According to r2SCAN, interstitial Re (Re_i) diffusion in iridium oxide [P4_2/mnm] has a Bader charge on Re at the saddle point of 1.77 e, a Re magnetic moment at the saddle point of 0.52 μ_B, a saddle-point relaxation volume of 16.2 Å³, a d_min(Re-O) at the TS of 1.99 Å and a d_min(Re-Ir) at the TS of 2.51 Å.